crystal & case & method & remark & result \\
\hline
Al(CH$_{3}$)$_{2}$Cl/Mo(321) & - & optB88-vdW//rev-vdW-DF2 & the same calculation in rev-vdW-DF2 missed its lab check; some starts fell apart, so it may be short-lived & adsorption energy E$_{ads}$ (negative = bound) -2.64 eV; formation energy relative to Al(s), CH$_{4}$(g), HCl(g) and H$_{2}$(g) -2.71 eV \\
GeCl$_{4}$/a-HfO$_{2}$ with 6.7 surface OH groups per nm² & associative (non-dissociative) adsorption at 0.84 nm⁻² & RPBE-D3//r2SCAN+rVV10 & not checked against measurements; one small patch, and a learned potential made the glass; at best metastable, as a reacted form is lower in r2SCAN+rVV10 & adsorption energy (negative if bound) -0.79 eV \\
SiMe2Cl2 adsorbed on bare Rh(111) & associative (non-dissociative) adsorption at 1.01 nm⁻² & vdW-DF2 & the same calculation in r2SCAN+rVV10 missed its lab check; at best metastable, as a reacted form is lower in r2SCAN+rVV10 & adsorption energy (negative if bound) -0.49 eV \\
GeH4 adsorbed on bare rutile SnO2(110) & coverage 0.78 per nm², intact & ωB97M-V//r2SCAN+rVV10 & not checked against measurements; depends on the slab's thickness; at best metastable, as a reacted form is lower in r2SCAN+rVV10 & adsorption energy (negative if bound) -0.68 eV \\